First-principles data

According to PBEsol, Ge$_2$N$_2$O (Cmc2$_1$, #36) (under biaxial strain of +0.5% in the (001) plane) has a hole mass (harmonic mean over directions) of 1.581 m_e, an energy relative to the unstrained cell of 0.373 meV/atom and a mean in-plane stress, positive in tension of 1.043 GPa.
According to PBE, Au$_3$Pd (Pmmn, #59) (at the lattice parameters of Au$_3$In) has a density of states within about 0.2 eV of the Fermi level of 0.331 states/eV per atom.
According to PET-OMat-S (machine-learned potential), SnSiGe2 (P3m1) (+1.5% uniaxial strain along [11-20]) has a volume of 26.3 Å³/atom.
At the GFN1-xTB (tight binding) level, B2NP (P-6m2) (remark: doubtful: it relaxed to a cell whose proportions differ from the given one's by over 8%) shows a shear modulus (Hill average) of 18.17 GPa, a Young's modulus (Hill average) of 51.60 GPa, an elastic constant C11 of 402.7 GPa, an elastic constant C12 of 392.1 GPa, an elastic constant C13 of 12.02 GPa and an elastic constant C33 of 30.90 GPa.
According to AM05, Pt$_3$PdGeSi$_3$ (Pm, #6) (under biaxial strain of +0.5% in the (010) plane) has a density of states within about 0.2 eV of the Fermi level of 0.242 states/eV per atom, an energy relative to the unstrained cell of 0.501 meV/atom and a mean in-plane stress, positive in tension of 1.100 GPa.
According to PBE, NbMoCo$_6$ (P4/mmm, #123) has a density of 9.548 g/cm³, a mean distance to the nearest neighbour of 2.531 Å, a lattice constant a of 3.613 Å, a lattice constant c of 7.228 Å and a mean distance from the Nb site to its 12 nearest neighbours of 2.577 Å.
According to rev-vdW-DF2, ordered GeS$_{0.125}$Se$_{0.875}$ (Pm, #6) (under uniaxial strain of +2.4% in the [010] direction) has a volume of 23.4 Å³/atom.
At the PBE level, Li$_8$CoO$_6$ (P6$_3$cm, #185) shows a lattice constant a of 5.527 Å, a lattice constant c of 10.87 Å, a density of 2.431 g/cm³ and a mean distance to the nearest neighbour of 1.914 Å.
When BN (phase not stated) at ambient pressure is measured, the density is 2.2 g/cm³ (vapour-deposited, anisotropic). When BN (α-BN, graphite type, P-6m2) at ambient pressure is measured, a = 2.504, c = 6.674 Å. At the rVV10 level, BN (P-6m2) (at 8 GPa) shows a lattice constant a of 2.500 Å, a lattice constant c of 5.907 Å, a density of 2.579 g/cm³, a mean distance to the nearest neighbour of 1.443 Å, a shortest distance from B to its first shell of neighbours of 1.443 Å and a longest distance from B to its first shell of neighbours of 1.443 Å.
At the MACE-MPA-0 (machine-learned potential) level, LaAu$_3$Al$_7$ (R$\bar{3}$c, #167) shows an elastic constant C44 of 60.76 GPa, a Poisson's ratio (Hill average) of 0.290, a longitudinal speed of sound in a polycrystal of 4.938 km/s, a transverse speed of sound in a polycrystal of 2.686 km/s and an elastic Debye temperature of 335.6 K.
At the PBE level, a two-dimensional structure of ordered In$_{0.5}$Ga$_{0.5}$Se (uniaxial strain ε$_{yy}$ = +0.8%, y in-plane and ⊥ shortest lattice vector) shows an energy relative to the unstrained cell of 0.281 meV/atom and a uniaxial stress, positive in tension of 0.429 N/m.
At the r2SCAN level, Li2Si2O5 (Ccc2) (remark: doubtful) shows a hole mass (harmonic mean over directions) of 3.865 m_e.